[DFT (LDA)] B20 cobalt monogermanide in No. 198, under 4 GPa: average volume per atom = 11.5 Å3/atom
[r2SCAN+D3(BJ)-ATM] ordered Ba₀.₅Sr₀.₅TiO₃ in No. 160: average volume per atom = 12.4 Å3/atom